With PET-OMAD-S (machine-learned potential), we obtain for Va_P^{0} (4-fold site) in La2Ni4AlP3 [No. 115] (30-atom simulation cell, with respect to the elemental phases) a formation energy E_f of 3.0 eV.
With DFT-PBEsol, we obtain for Ge_Si^{0} in Mg2GeSi2O8 [No. 12] (26-atom simulation cell, with respect to the elemental phases) a formation energy E_f of 3.1 eV.
Calculations on a neutral Br vacancy in Tl5Te2Br [I4/mcm] (32-atom cell, from the pure elements) with DFT-PBEsol yield a formation energy E_f of 2.5 eV.
Calculations on Va_Te^{0} (site 2 of 2) in SrAl2Te4 [No. 66] (28-atom simulation cell, with respect to the elemental phases) with TM (remark: doubtful: it includes the strain energy of another functional's geometry) yield a formation energy E_f of 2.9 eV.
With r²SCAN+D3(BJ), we obtain for a neutral P interstitial in In6AlP5Sb2 [P1] (28-atom cell, from the pure elements) (remark: doubtful) a formation energy E_f of 2.3 eV.
Calculations on Ba_i^{0} in Ba3Cr2S6 [No. 167] (44-atom simulation cell, with respect to the elemental phases) with DFT-PBEsol (remark: not the ground state) yield a formation energy E_f of 0.8 eV.
With DFT-PBEsol, we obtain for Va_Cu^{0} (4-fold site) in La2Cu3Ga4Ge [No. 115] (40-atom simulation cell, with respect to the elemental phases) a formation energy E_f of 0.7 eV.
Calculations on a neutral As-on-Sb antisite (site 2 of 2) in Ga7PAs4Sb2 [C2] (28-atom cell, from the pure elements) with r²SCAN+SOC (remark: doubtful: it includes the strain energy of another functional's geometry) yield a formation energy E_f of -0.6 eV.
With DFT (r2SCAN), we obtain for Va_Ba^{0} in Ba2PdCuP2 [No. 187] (24-atom simulation cell, with respect to the elemental phases) a formation energy E_f of 4.2 eV.
With DFT (r2SCAN), we obtain for Va_Mo^{0} (site 2 of 2) in Rb2Mo3As3 [No. 187] (32-atom simulation cell, with respect to the elemental phases) a formation energy E_f of 2.0 eV.
With hybrid DFT (HSE06), we obtain for Ta_Pt^{0} in Ta4Pt [No. 87] (25-atom supercell, Ta-rich conditions) (remark: doubtful: it includes the strain energy of another functional's geometry) a formation energy E_f of -0.3 eV.
Calculations on a neutral As vacancy (site 3 of 4) in In5Ga3As4Sb4 [P1] (32-atom cell, from the pure elements) with r²SCAN+SOC (remark: doubtful: it includes the strain energy of another functional's geometry) yield a formation energy E_f of 2.2 eV.
With DFT-PBEsol, we obtain for Va_Sc^{0} (site 3 of 3) in YSc3Al4N8 [No. 8] (64-atom simulation cell, with respect to the elemental phases) a formation energy E_f of 8.6 eV.
With DFT-PBEsol, we obtain for a neutral La interstitial in CaLaNi4Ge2 [P-6m2] (32-atom cell, from the pure elements) a formation energy E_f of 1.4 eV.
With DFT (LDA), we obtain for Ca_i^{0} in Sr2CaP4 [No. 9] (28-atom simulation cell, with respect to the elemental phases) (remark: doubtful: it includes the strain energy of another functional's geometry) a formation energy E_f of 0.6 eV.
Calculations on a neutral Cs-on-K antisite in CsK2Br3 [Immm] (30-atom cell, from the pure elements) with r²SCAN+D4 yield a formation energy E_f of -0.1 eV.
Calculations on C_Si^{0} in Ta2CSi [No. 194] (32-atom simulation cell, with respect to the elemental phases) with DFT (r2SCAN) yield a formation energy E_f of 1.9 eV.
Calculations on Va_Ni^{0} in SrPdNiSb2 [No. 129] (30-atom simulation cell, with respect to the elemental phases) with PET-OMat-S (machine-learned potential) yield a formation energy E_f of 0.2 eV.
With DFT-PBEsol, we obtain for Va_P^{0} (site 4 of 8) in ordered Ga0.125Al0.875P [No. 156] (64-atom simulation cell, with respect to the elemental phases) a formation energy E_f of 3.9 eV.
Calculations on a neutral Pd vacancy (site 3 of 5) in Pd12CuSn3 [P4/mmm] (32-atom cell, from the pure elements) with r²SCAN+SOC (remark: doubtful: it includes the strain energy of another functional's geometry) yield a formation energy E_f of 1.0 eV.
Calculations on I_Te^{0} in Cs2TeCl4I2 [No. 139] (36-atom simulation cell, with respect to the elemental phases) with DFT (r2SCAN) yield a formation energy E_f of 2.8 eV.
With optB88-vdW, we obtain for B_i^{0} in MoIr6Rh [No. 187] (24-atom simulation cell, with respect to the elemental phases) (remark: doubtful: it includes the strain energy of another functional's geometry) a formation energy E_f of 2.0 eV.
With hybrid DFT (HSE06), we obtain for a neutral Pt-on-Zn antisite (9-fold site) in Pt2Zn3Sn2 [P63/mmc] (42-atom cell, from the pure elements) (remark: doubtful: it includes the strain energy of another functional's geometry) a formation energy E_f of 0.3 eV.
With hybrid DFT (HSE06), we obtain for B_Pt^{0} (12-fold site) in CaPt3B [No. 6] (30-atom simulation cell, with respect to the elemental phases) (remark: doubtful: it includes the strain energy of another functional's geometry) a formation energy E_f of 2.6 eV.